Calculated properties

compound	space group	system	functional	remark	result
ZrSeTe	P2$_1$/m, #11	-	r2SCAN+D3(BJ)	-	average DOS within approximately ±0.2 eV of the Fermi level 0.085 states/eV per atom
IrMn$_3$Ag$_2$	Pm, #6	-3% biaxial strain in the (001) plane	r2SCAN	-	average DOS within approximately ±0.2 eV of the Fermi level 0.521 states/eV per atom; spin polarization P close to the Fermi level -21.73 %; highest spin moment of any atom 4.225 μB; energy relative to the unstrained structure 9.993 meV atom⁻¹; mean in-plane stress σ$_∥$ (positive = tensile) -2.562 GPa
Hf$_3$Mo$_2$C$_2$N$_3$	R3m, #160	at 2.5 GPa	HSE06	-	average DOS within approximately ±0.2 eV of the Fermi level 0.303 states/eV per atom
Rh$_3$Te$_2$	R32, #155	-	WC	-	average DOS within approximately ±0.2 eV of the Fermi level 0.665 states/eV per atom
Ba$_2$Cu$_2$AsSbF$_2$	P4mm, #99	-	MGGAC	-	average DOS within approximately ±0.2 eV of the Fermi level 0.336 states/eV per atom
Nb4Co3Ni	Amm2	-	HSE06	-	average DOS within approximately ±0.2 eV of the Fermi level 0.634 states/eV per atom
Y2Pt3Pd3	Pmmm	+1% biaxial strain in the (001) plane	r2SCAN	-	average DOS within approximately ±0.2 eV of the Fermi level 0.647 states/eV per atom; energy relative to the unstrained structure 1.903 meV atom⁻¹; mean in-plane stress σ$_∥$ (positive = tensile) 1.655 GPa
AgAuGaBO$_4$	I-4, #82	-	MS1	-	average DOS within approximately ±0.2 eV of the Fermi level 0.372 states/eV per atom
TaCd	Cmme, #67	-	r2SCAN+rVV10	-	average DOS within approximately ±0.2 eV of the Fermi level 0.448 states/eV per atom; Fermi velocity averaged over the Fermi surface 5.508 10⁵ m/s
Al$_2$SbBi	R-3m, #166	-	rSCAN	-	average DOS within approximately ±0.2 eV of the Fermi level 0.479 states/eV per atom; Fermi velocity averaged over the Fermi surface 8.585 10⁵ m/s
KNp$_2$Se$_6$	Immm, #71	-	PBEsol	doubtful: the average over energy may be far from the value at the Fermi level itself, and can even change the other way	average DOS within approximately ±0.2 eV of the Fermi level 1.622 states/eV per atom
Rh$_8$Co	I4/mmm, #139	at 4 GPa	r2SCAN	-	average DOS within approximately ±0.2 eV of the Fermi level 1.417 states/eV per atom; spin polarization P close to the Fermi level 18.96 %